Computed values

[SCAN] Hf5ZrC3N3 (Amm2): electronic density of states near the Fermi level (within about 0.4 eV) = 0.210 states/eV per atom
[HSE12s] Sr2IrGa2 (C2/m), neutral Ga interstitial, 30-atom cell: electronic density of states near the Fermi level (within about 0.4 eV) = 0.530 states/eV per atom